Calculated properties

Formula	Symmetry	System	Functional	Remark	Result	experiment
Ge3Si3N8	C2	+1.6% biaxial strain in the (001) plane, other dimensions held	DFT-PBEsol	doubtful	hole conductivity effective mass (directional harmonic mean) 1.455 mₑ	-
Re<sub>4</sub>S<sub>5</sub>SeTe<sub>2</sub>	P3m1	at 2 GPa	DFT (LDA)	doubtful	maximum site-projected spin moment 0.004 μB	-
monoclinic ordered PbS0.25Se0.25Te0.5	No. 12	-	PET-OMat-S (machine-learned potential)	-	mean atomic volume 31.9 Å³/atom	-
CoMg<sub>3</sub>F<sub>8</sub>	Cmmm	+1% biaxial strain in the (100) plane	DFT-PBEsol	-	cell parameter a 6.520 Å; unit-cell parameter b 6.634 Å; c-axis length 6.219 Å; crystal density 3.504 g/cc; average distance from each atom to its closest neighbor 1.996 Å; shortest F–neighbor distance in the first coordination shell 1.981 Å	-
Ga<sub>2</sub>TeS	R-3m	-	DFT (LDA)	-	mean atomic volume 20.8 Å³/atom	-
Ti<sub>2</sub>LaNaO<sub>6</sub>	P4/mmm	-	optB88-vdW	-	calculated band gap 1.99 eV	-
4H-SiC	P6<sub>3</sub>mc	+0.8% uniaxial strain along [1-100]	DFT-PBEsol	-	cell parameter a 3.101 Å; c-axis length 10.09 Å; crystal density 3.187 g/cc; average distance from each atom to its closest neighbor 1.891 Å; shortest C–neighbor distance in the first coordination shell 1.889 Å; distance from C to its farthest first-shell neighbor 1.899 Å	unstrained SiC (4H, P63mc): a = 3.073, c = 10.05 Å, density 3.211 g/cm³
MoTe<sub>2</sub>	-	2D sheet, -1.6% uniaxial strain in its plane, at right angles to a shortest lattice vector	HSE06@PBE	-	conduction band minimum below the vacuum level 3.31 eV	-
As	Pm-3m	-	DFT-PBEsol	-	crystal density 6.368 g/cc; average distance from each atom to its closest neighbor 2.693 Å; cell parameter a 2.693 Å; average nearest-neighbor distance at the 6-coordinate As site 2.693 Å	As (grey, R-3m): density 5.73 g/cm³ (293 K)
IrCo2NiSi8	R3m	-	SevenNet-l3i5 (machine-learned potential)	without LO-TO splitting	top zone-centre optical mode 405 1/cm	-
Mn2AsBr	P3m1	at 1 GPa	DFT (LDA)	-	magnetic moment per atom 0.00 Bohr magnetons per atom	-
orthorhombic CaBr<sub>2</sub>	-	-0.5% uniaxial strain along [010]	DFT-PBEsol	-	electron effective mass m* 0.78 mₑ	-
CuTe<sub>2</sub>Br	-	2D sheet, on the lattice of CuTe2Cl	PET-MAD-S 1.6 (machine-learned potential)	without LO-TO splitting	top zone-centre optical mode 198 1/cm	-
Sn<sub>3</sub>S<sub>2</sub>Se<sub>4</sub>	C2/m	C2/m order with 44% unlike pairs	PET-OMat-S+D3(BJ) (machine-learned potential)	-	formation energy per atom -0.43 eV atom⁻¹	-
MoWO<sub>6</sub>	Imma	+1.5% uniaxial strain along [010]	DFT-r2SCAN	doubtful	total energy per atom referenced to zero strain 4.385 meV/atom	-
MoW3	Ama2	-	DFT-PBEsol	doubtful	electronic density of states near the Fermi level (within about 0.2 eV) 0.430 states/eV per atom	-
Ga<sub>2</sub>YLaO<sub>6</sub>	P4/mmm	at 12 GPa	GW (G0W0@PBEsol)	-	calculated minimum direct band gap 4.695 eV	-
BaCo2As2	I4/mmm	+4.5% biaxial strain in the (001) plane, other dimensions held	DFT-PBEsol	doubtful	total energy per atom referenced to zero strain 28.86 meV/atom	-
Y<sub>5</sub>Si<sub>3</sub>Ge	P6<sub>3</sub>/mcm	-	revPBE	doubtful: it includes the strain energy of another functional's geometry	formation energy per atom -0.68 eV atom⁻¹	-
Sn<sub>2</sub>TiS<sub>3</sub>Se<sub>3</sub>	P3m1	-1.6% biaxial strain in the (0001) plane	r2SCAN+D3(BJ)	-	mean atomic volume 22.7 Å³/atom	-
Ni<sub>2</sub>CaP<sub>2</sub>	I4/mmm	+1.2% uniaxial strain along [001]	MACE-MPA-0 (machine-learned potential)	-	mean atomic volume 14.4 Å³/atom	-
Cu<sub>2</sub>NiCo	Pmm2	+2% uniaxial strain along [100]	MACE-MPA-0 (machine-learned potential)	-	total energy per atom referenced to zero strain 2.401 meV/atom; stress along the uniaxial loading direction (positive for tension) 3.247 GPa	-
GaHgSe<sub>2</sub>Br	P2/m	on the lattice of CdGaSe2Br	DFT-PBEsol	-	average distance from each atom to its closest neighbor 2.601 Å; average nearest-neighbor distance at the 6-coordinate Hg site 2.810 Å	-
Sr3HfTi2O9	P4/mmm	+0.8% biaxial strain in the (110) plane	DFT-PBEsol	-	total energy per atom referenced to zero strain 1.608 meV/atom; average in-plane stress (tensile positive) 2.797 GPa	-
NiCoSrBaO<sub>5</sub>	Pmmm	-	SevenNet-l3i5 (machine-learned potential)	-	mean atomic volume 13.4 Å³/atom	-
K<sub>2</sub>O<sub>6</sub>BrCl	R3m	+2.4% uniaxial strain along [1-100]	HSEsol	-	calculated minimum direct band gap 5.834 eV	-
V2GeSn	R3m	-	DFT-PBE	-	mean atomic volume 19.6 Å³/atom	-
LaFeGa2O6	I-42m	-	DFT-r2SCAN	-	maximum site-projected spin moment 4.038 μB	-
InS	-	2D sheet, +0.8% uniaxial strain in its plane, at right angles to a shortest lattice vector	PET-MAD-S 1.6 (machine-learned potential)	-	total energy per atom referenced to zero strain 0.381 meV/atom; 2D uniaxial stress σ (positive in tension) 0.458 N/m	-
TaPb<sub>2</sub>ScO<sub>6</sub>	Pmm2	+1% biaxial strain in the (001) plane	DFT-PBEsol	-	distance from Pb to its farthest first-shell neighbor 2.668 Å; relative change in the (001) interplanar spacing -0.823 %	-
WSnO<sub>5</sub>	Pm	-3.6% uniaxial strain along [001], other dimensions held	DFT-PBEsol	doubtful: the gap is so narrow that the bands may be inverted	electron effective mass m* 0.50 mₑ	-
WC-type VN	P-6m2	-	DFT-PBEsol	-	elastic stiffness c33 952.2 GPa; elastic stiffness c44 296.7 GPa	-